Simulation summary

With HSE06 hybrid DFT, we obtain for the (110) surface plane of C22H20CuN4O6 [P-1] (terminated by H (out of C2H) over 2 H (out of C2H3), C (out of CH2), H (out of OH2), OH (out of OH2), C, C, H, O, 2 H (out of CH2), C2H (out of C2H3), C2H, 2 C (out of C2H) and CN, from the bulk band edges) a VBM depth below vacuum of 6.45 eV. Calculations on the (001) surface plane of stannite Cu2HgGeS4 (terminated by a half-occupied layer of Cu over 2 S, from the bulk band edges) with r2SCAN meta-GGA yield a VBM depth below vacuum of 4.89 eV. With r2SCAN+U, we obtain for the (112) surface plane of NiSeO4 [Cmcm] (terminated by O over O, from the bulk band edges) a VBM depth below vacuum of 8.46 eV. With HSE06 hybrid DFT, we obtain for the (31-1) surface plane of Ba2BiSbO6 [C2/m] (terminated by O over O and O, from the bulk band edges) a VBM depth below vacuum of 5.49 eV. With HSE06 hybrid DFT, we obtain for the (10-10) surface of BaIrSbO6 [P312] (ending in half a plane of BaO2 over Sb, from the bulk band edges) a VBM depth below vacuum of 5.55 eV. Calculations on the (101) surface of Ga2SbP [I-42d] (ending in half a plane of Ga over Sb, from the bulk band edges) with r2SCAN meta-GGA yield a VBM depth below vacuum of 4.84 eV. Calculations on the (110) surface plane of Ag2Ga2Se3S [C2] (terminated by Ag over Se, from the bulk band edges) with r2SCAN meta-GGA yield a VBM depth below vacuum of 5.56 eV. Calculations on the (111) surface of BaSr3S4 [P4/mmm] (ending in half a plane of BaS over SrS, from the bulk band edges) with HSE06 hybrid DFT yield a VBM depth below vacuum of 5.05 eV. With HSE06 hybrid DFT, we obtain for the (010) surface plane of AgCu2PS4 [Pmn2_1] (terminated by 2 S over 2 Cu, from the bulk band edges) a VBM depth below vacuum of 5.89 eV. Calculations on the (001) surface of SrYAgTe3 [Cmcm] (ending in half a plane of SrAgTe over Te, from the bulk band edges) with HSE06 hybrid DFT yield a VBM depth below vacuum of 5.07 eV. With HSE06 hybrid DFT, we obtain for the (001) surface plane of Ba5Ru2O9(O2) [C2/c] (terminated by a half-occupied layer of O over Ba and O, from the bulk band edges) a VBM depth below vacuum of 3.89 eV. With HSE06 hybrid DFT, we obtain for the (0001) surface plane of CaIr2P2 [P3_221] (terminated by P over CaIr, from the bulk band edges) a VBM depth below vacuum of 4.19 eV.